Simulation summary

| crystal | space group | system | theory | remark | result |
|---|---|---|---|---|---|
| orthorhombic GaBiSe$_4$ | Cmmm, orthorhombic | - | WC | - | density of states within about 0.2 eV of the Fermi energy 0.877 states/eV per atom |
| orthorhombic Hf$_2$ZrTiN$_4$ | Pmmm, orthorhombic | - | TPSS | doubtful: it includes the strain energy of another functional's geometry | E$_f$ -1.83 eV atom⁻¹ |
| monoclinic Ga$_4$AlBN$_2$As$_4$ | Cm, monoclinic | - | DFT (PBEsol) | - | density of states within about 0.4 eV of the Fermi energy 0.091 states/eV per atom; Hill-averaged shear modulus G$_H$ 47.67 GPa; Hill-averaged Young's modulus 122.3 GPa; largest normal-mode wavenumber at the simulation cell's Brillouin-zone center 616.3 cm-1; alloy formation enthalpy from the P3m1 parent compounds Ga$_2$AlNAs$_2$ and Ga$_2$BNAs$_2$ 18.04 meV atom⁻¹; ν$_H$ 0.283 |
| CuAu-ordered GaAlN$_2$ | - | external pressure of 7.5 GPa | r²SCAN+D3(BJ) | - | volume 10.5 A^3/atom |
| tetragonal CdHgZn$_2$Se$_4$ | P$\bar{4}$2m, tetragonal | - | r2SCAN meta-GGA | without LO-TO splitting | highest optical phonon frequency at Γ 198 cm-1 |
| SrSnV2O8 | P-3m1 | -4.5% biaxial strain in the (11-20) plane | DFT (PBEsol) | - | strain energy E$_s$ 22.96 meV atom⁻¹; average in-plane stress (σ$_{xx}$ + σ$_{yy}$)/2 (tensile > 0) -5.360 GPa |
| rhombohedral LuHCl | R$\bar{3}$m, rhombohedral | - | rVV10 | without LO-TO splitting | highest optical phonon frequency at Γ 1122 cm-1 |
| monoclinic Nb$_2$S$_5$ | C2/c, monoclinic | - | r²SCAN+D3(BJ) | - | electron effective mass m* 0.23 m_e |